DFT results

Within ωB97X-D3(BJ), gaseous Si(allyl)(OMe)3 (name: (allyl)trimethoxysilane) is found to have a smallest O-Si-allyl angle of 94 degrees and a largest O-Si-allyl angle of 132 degrees.